Simulation summary

Formula  System  Functional  Remark  Result
Ru(0001) with hcp-site O at one-quarter-monolayer coverage in a (2×2) arrangement  band of the antisymmetric C-H stretch of CH3 bonded to N (the highest in wavenumber of 3 such; 9 modes per cell) at the reacting site after the step Hf(NMe2)4 → Hf(NMe2)3* + NMe2*, 1.0 nm² surface cell  r²SCAN+rVV10  not checked against measurements; the product may have lower forms  I_IR per cell (E ⊥ surface) 13 km/mol
alpha-cristobalite SiO2 (101) surface carrying 4.9 × 10¹⁴ single silanols/cm²  band of the Si-O stretch of OH bonded to Si (2 modes per cell) at the reacting site after the step Hf-O-H* + SiH(NMe2)3 → Hf-O-SiH(NMe2)2* + HNMe2 (earlier: HfCl4 binds at O-H and loses Cl as HCl, then H2O replaces the grafted group's Cl with OH, releasing HCl (three times)), 1.6 nm² surface cell  r²SCAN+rVV10  not checked against measurements; the product may have lower forms  I_IR per cell (E ⊥ surface) 93 km/mol
Ge(100)-(2×1), with one SH and one H on each dimer, and every SH on the same side of the row  band of the umbrella of CH3 bonded to N (6 modes per cell) at the reacting site after the step S-H* + Hf(NMe2)4 → S-Hf(NMe2)3* + HNMe2, 1.3 nm² cell  rev-vdW-DF2  not checked against measurements; the product may have lower forms  I_IR per cell (E ⊥ surface) 5.5 km/mol
Mo(110) with a (2×1) half-layer of O in threefold hollows  band of the in-plane vibration of H bonded to three Mo (the lower in wavenumber of 2 such; one mode per cell) at the reacting site after the step H2S → SH* + H* (H2S dissociates at a bond to H), 1.1 nm² surface cell  r²SCAN+rVV10  not checked against measurements; the product may have lower forms  I_IR per cell (E ⊥ surface) 0.1 km/mol
bare Ir(111)  band of the bend of CH bonded to two C and Co (the 6th highest in wavenumber of 6 such; 4 modes per cell) at the reacting site after the step CoCp(CO)2 → Co(C5H5)(CO)* + CO*, 1.0 nm² cell  rev-vdW-DF2  not checked against measurements; the product may have lower forms  I_IR per cell (E ⊥ surface) 30 km/mol
clean Si(001)-2×1  band of the antisymmetric deformation of CH3 bonded to Si (2 modes per cell) at the reacting site after the step SiH3CH3(g) → SiH2CH3* + H* (at the two atoms of one dimer (bare Si and bare Si)), 2.4 nm² cell  r²SCAN+rVV10  not checked against measurements; the product may have lower forms  I_IR per cell (E ⊥ surface) 3.0 km/mol
hydroxylated m-HfO2(001) surface at a bridging OH coverage of 7.6 nm⁻²  band of the antisymmetric Si-C stretch of CH3 bonded to Si (mixed with the rock of CH3 bonded to Si; 2 modes per cell) at the reacting site after the step O-H* + SiMe3(NMe2) → O-SiMe3* + HNMe2, 1.1 nm² surface cell  GGA-PBEsol  not checked against measurements; the product may have lower forms  I_IR per cell (E ⊥ surface) 0.1 km/mol
β-Si3N4(0001) with NH2 and NH coverages of 6.0 and 6.0 nm⁻²  band of the C-C stretch of CH3 bonded to C (mixed with the N-C stretch of CH2 bonded to C and N; Si-N stretch of NH bonded to Hf and Si; the lower in wavenumber of 2 such; 2 modes per cell) at the reacting site after the step N-H* + Hf(NEtMe)4 → N-Hf(NEtMe)3* + HNEtMe, 1.5 nm² surface cell  r²SCAN+rVV10  not checked against measurements; the product may have lower forms  I_IR per cell (E ⊥ surface) 48 km/mol
uncovered (111) face of copper  band of the skeletal bend at C bonded to Mo and O (mixed with the skeletal bend at Mo bonded to five C and four Cu; the 3rd highest in wavenumber of 3 such; 3 modes per cell) at the reacting site after the step Mo(CO)6 → Mo(CO)5* + CO*, 0.9 nm² surface cell  GGA-PBEsol  not checked against measurements; the product may have lower forms  I_IR per cell (E ⊥ surface) 0.0 km/mol
hydroxyl-covered (0001) face of alpha-Al2O3 with 15.3 bridged OH groups/nm²  band of the scissor of CH2 bonded to C and Si (one mode per cell) at the reacting site after the step O-H* + Si(nPr)Cl3 → O-Si(nPr)Cl2* + HCl, 1.4 nm² surface cell  rev-vdW-DF2  not checked against measurements; the product may have lower forms  I_IR per cell (E ⊥ surface) 1.2 km/mol
(111) surface of MgO, hydroxylated with 13.1 bridging OH per nm²  band of the bend of OH bonded to three Mg (the 2nd highest in wavenumber of 4 such; one mode per cell) at the reacting site after the step O-H* + Hf(NMe2)4 → O-Hf(NMe2)3* + HNMe2, 0.9 nm² surface cell  GGA-PBEsol  not checked against measurements; the product may have lower forms  I_IR per cell (E ⊥ surface) 0.0 km/mol
amorphous InGaZnO4 with 6.9 OH per nm²  band of the bend of OH bonded to Ga (the lower in wavenumber of 2 such; one mode per cell) at the reacting site before the step O-GaMe2* + H2O → O-GaMe(OH)* + CH4 (earlier: GaMe3 binds at O-H and loses Me as CH4), 1.2 nm² cell  GGA-PBEsol  not checked against measurements; one small patch, and a learned potential made the glass; noisy force constants  I_IR per cell (E ⊥ surface) 19 km/mol
AlN(10-10), with one NH2 on each top Al and one H on each top N  band of the antisymmetric N-H stretch of weakly hydrogen-bonded NH2 bonded to Al (2 modes per cell) at the reacting site before the step N-H* + N-Hf(NH2)3* → (N)2Hf(NH2)2* + NH3 (earlier: HfCl4 binds at N-H and loses Cl as HCl, then NH3 replaces the grafted group's Cl with NH2, releasing HCl (three times)), 0.9 nm² cell  r²SCAN+rVV10  not checked against measurements  I_IR per cell (E ⊥ surface) 0.5 km/mol
GaAs(110) with OH and H coadsorbed one per site on all first-layer Ga and As atoms respectively  band of the Mo-Cl stretch of Cl bonded to Mo (mixed with the skeletal bend at Mo bonded to Cl and three O; one mode per cell) at the reacting site after the step O-H* + MoO2Cl2 → O-MoO2Cl* + HCl, 1.4 nm² surface cell  GGA-PBEsol  not checked against measurements; the product may have lower forms; rough, from few k-points  IR intensity per cell summed over both in-plane directions 35 km/mol
Si0.5Ge0.5(100), with OH on each dimer's Si and H on its Ge, on alternate sides of the row  band of the bend of GeH bonded to Ge and two Si (2 modes per cell) at the reacting site after the step O-H* + Hf(NMe2)4 → O-Hf(NMe2)3* + HNMe2, 1.2 nm² cell  r²SCAN+rVV10  not checked against measurements; one random arrangement of the alloy; the product may have lower forms  I_IR per cell (E ⊥ surface) 0.5 km/mol
hydroxyl-covered (0001) facet of hexagonal-phase La2O3 (10.0 OH/nm²)  band of the Hf-O stretch of O bonded to Hf and three La (mixed with the La-O stretch of O bonded to Hf and three La; one mode per cell) at the reacting site after the step O-H* + HfCl4 → O-HfCl3* + HCl, 1.2 nm² surface cell  GGA-PBEsol  not checked against measurements; one of several forms of this termination; the product may have lower forms; rough, from few k-points  IR intensity per cell summed over both in-plane directions 72 km/mol